Calculated properties

| crystal | symmetry | method | result |
|---|---|---|---|
| CuSbAs$_{2}$ | I$\bar{4}$2d | SevenNet-0 (machine-learned potential) | Voigt–Reuss–Hill shear modulus 2.17 GPa; E$_{Hill}$ 6.42 GPa; C11 51.96 GPa; C12 49.48 GPa; C13 51.49 GPa; C33 66.99 GPa |
| CaYCo$_{2}$Al | Imm2 | MACE-MPA-0 (machine-learned potential) | Voigt–Reuss–Hill shear modulus 37.29 GPa; E$_{Hill}$ 95.73 GPa; VRH Poisson's ratio 0.284; longitudinal sound velocity v$_{l}$ (polycrystalline) 5.067 km/s; shear sound speed (polycrystalline) 2.785 km/s; θ$_{D}$^el 346.9 K |
| Mo5Fe3 | Cmmm | MACE-MPA-0 (machine-learned potential) | Voigt–Reuss–Hill shear modulus 61.55 GPa; E$_{Hill}$ 169.1 GPa; VRH Poisson's ratio 0.374; longitudinal sound velocity v$_{l}$ (polycrystalline) 5.675 km/s; shear sound speed (polycrystalline) 2.549 km/s; θ$_{D}$^el 353.6 K |
| NaIBr$_{2}$ | R$\bar{3}$m | PET-OMat-S (machine-learned potential) | Voigt–Reuss–Hill shear modulus 2.62 GPa; E$_{Hill}$ 7.30 GPa; C11 11.58 GPa; C12 6.70 GPa; C13 10.37 GPa; C33 45.81 GPa |